Computed values

## P at the Σ7 (321)[-111] symmetric tilt grain boundary in bcc Mo, substituting for Mo 1.8 Å from the boundary plane, one solute atom per 0.93 nm²
DFT (r2SCAN) results
remark: this method missed its lab check
energy of the segregated solute minus that of the solute on a substitutional site in bulk Mo: -1.55 eV